Computed values

At the LAK on r2SCAN geometries level, a Ga atom (bonded to 4 O at 1.81 to 1.95 Å) in amorphous In-Ga-Zn-O (In:Ga:Zn = 3:1:1) (defect-free, quenched sample 4) (remark: such values missed their lab check; a learned potential made the glass) shows a gallium-71 quadrupolar coupling C_Q of 33.4 MHz.

According to scalar-relativistic r2SCAN, a neutral Cr atom interacting with a neutral Au atom in vacuum (lowest electronic state found, positive if the Au end is positive) has a dipole at 2.2 Å internuclear separation of -2.49 D.

At the ωB97M(2)//PBE0-D3(BJ) level, the gas-phase reaction Al(C2H5)2F → AlH(C2H5)F + C2H4 (remark: the same calculation in ωB97M-V missed its lab check on main-group barriers) shows a single-step activation enthalpy at 298 K of 148.4 kJ/mol.

At the r2SCAN+rVV10 on rev-vdW-DF2 geometries level, an ordered monolayer of the alkyne C10H18 (R-C≡CH → RCC* + ½ H2, R = octyl) on pristine (110) facet of Mo (4.77 molecules per nm², 1 per cell) (remark: not checked against measurements) shows an energy of reaction per attached molecule starting from the unfunctionalised substrate and the gas (negative if downhill) of -4.24 eV and a work function of the surface without the monolayer of 4.76 eV.